Computed values

| formula | space group | method | remark | E<sub>f</sub> [eV per atom] |
|---|---|---|---|---|
| ordered Cs<sub>3</sub>Au<sub>2</sub>Br<sub>0.5</sub>Cl<sub>0.5</sub> | No. 139 | HSE06 | - | -0.83 |
| cobalt lead fluoride (CoPbF<sub>6</sub>) | No. 148 | PBEsol | - | -1.87 |
| Y2Mn4Sn3Si (yttrium manganese tin silicide) | Amm2, No. 38 | SevenNet-l3i5 (machine-learned potential) | not the ground state | -0.32 |
| SrAg2GaGe | Imm2 | r2SCAN+SOC | doubtful: it includes the strain energy of another functional's geometry | -0.34 |
| ordered CsNa<sub>0.5</sub>Li<sub>0.5</sub>ZnSe<sub>2</sub> | No. 21 | PBEsol | - | -1.00 |
| Ga4 N3 P1 | No. 6 | PBEsol | - | -0.35 |
| Hf4VRu | P4/mmm | SevenNet-0 (machine-learned potential) | not the ground state | -0.17 |
| Br1 H1 K2 S1 | No. 11 | revTPSS | doubtful: it includes the strain energy of another functional's geometry | -1.21 |
| stannite Cu<sub>2</sub>CdSiTe<sub>4</sub> | - | HSE06 | - | -0.31 |
| intermetallic HfZr<sub>2</sub> | No. 139 | MACE-MPA-0 (machine-learned potential) | - | 0.05 |
| molybdenum tin sulfide (Mo<sub>2</sub>SnS<sub>6</sub>) | No. 164 | rVV10 | - | -0.55 |
| calcium hafnium zirconium antimonide (Ca<sub>3</sub>HfZr<sub>2</sub>Sb<sub>6</sub>) | No. 8 | HSE06 | - | -0.87 |
| intermetallic LaGaZn | No. 12 | MACE-MPA-0 (machine-learned potential) | - | -0.55 |
| Al1 O7 Si2 Y1 | No. 5 | r2SCAN | - | -3.30 |
| Cd4 Hg2 S1 Te5 | No. 156 | TM | - | -0.24 |
| HfSc3Ga4Sb4 | I4mm | OFR2 | - | -0.50 |
| Ca2AuN | R-3m | PBEsol | - | -0.79 |
| intermetallic Ba<sub>2</sub>MgAl<sub>7</sub> | No. 115 | LDA | - | -0.26 |
| ordered HgSn<sub>0.5</sub>Ge<sub>0.5</sub>P<sub>2</sub> | No. 82 | LDA | - | 0.01 |
| intermetallic TaAg<sub>2</sub>Ga<sub>3</sub> | No. 99 | PBEsol | - | 0.02 |
| Al5PAs4 | I-4 | PBEsol | - | -0.47 |
| intermetallic Ba<sub>2</sub>Ag<sub>2</sub>In | No. 71 | PET-MAD-S 1.6 (machine-learned potential) | - | -0.40 |
| thallium lead iodide (Tl<sub>2</sub>PbI<sub>4</sub>) | No. 12 | r2SCAN+SOC | doubtful: it includes the strain energy of another functional's geometry | -0.80 |
| ordered GaP<sub>0.75</sub>Sb<sub>0.25</sub> | No. 38 | PBEsol | - | -0.27 |